[DFT (r2SCAN)] sanguite (potassium copper trichloride): electron effective mass along a direction 15° from [101] = 9.4 m_0, effective electron mass in the b direction = 16 m_0
[DFT (r2SCAN)] Pd15AuBi4 (P4/mmm): abs. cross section per particle volume (small sphere in water, 400–700 nm) = 13 μm²/μm³, abs. cross section per particle volume (small sphere in water, 700–1350 nm) = 3.2 μm²/μm³
[DFT (r2SCAN)] KPdCmO3 (C2/m): atomic volume = 15 Å³/atom
[DFT (r2SCAN)] Ni2Cu5Zn2 (Cm): colour parameter L* = 84, color coordinate a* = 0.00, CIE b* = 4, chroma in the CIE L*a*b* colour space = 4
[DFT (r2SCAN)] Y3Mg3Ag2Zn (P-62m): Y 4d PDOS at EF (states/eV/Y atom) = 1.19, Ag 4d PDOS at EF (states/eV/Ag atom) = 0.045, Zn 3d PDOS at EF (states/eV/Zn atom) = 0.006
[DFT (r2SCAN)] Pd5Au4Bi (P4/mmm): atomic volume = 17 Å³/atom
[DFT (r2SCAN)] LaPt4Ga2Al (R-3m): nearest-neighbour bond length d(Pt–Al) = 2.49 Å, nearest-neighbour bond length d(Pt–Ga) = 2.52 Å, nearest-neighbour bond length d(La–Pt) = 3.16 Å
[r2SCAN+U+rVV10] CsRbNiCl4 (P21/m): E_hull = 67 meV atom⁻¹, volumetric mass density = 3.29 g cm⁻³
[r2SCAN+U] BaCo2V2O8 (barium cobalt vanadate) (R-3): ratio of bulk modulus to shear modulus = 1.81, longitudinal sound velocity vL = 5.21 km s⁻¹, transverse sound velocity = 2.94 km s⁻¹, mean sound velocity vm = 3.27 km s⁻¹, Debye temperature (ΘD) = 416 K, κL,min = 1.1 W/mK
[r2SCAN+U+rVV10] C5H11MnNO6 (Cc): C 2p orbital occupancy per atom = 2.4, C 2p-band center vs. VBM (occupied states) = -6.61 eV, O 2p orbital occupancy per atom = 4.8, O 2p-band center vs. VBM (occupied states) = -4.46 eV
[DFT (r2SCAN)] Er2Rh3Ge (R-3m): colour parameter L* = 81, color coordinate a* = 1, CIE b* = 2, chroma in the CIE L*a*b* colour space = 2
[DFT (r2SCAN)] Ti2NiPdCu2Ga2 (P-4m2): theoretical electronic band gap = 0.0 eV